First-principles data

* Ti2VGe2 (space group P4/mbm, tetragonal), (101) surface plane, 7.7 Å film: GGA-PBEsol calculated band gap 0.0 eV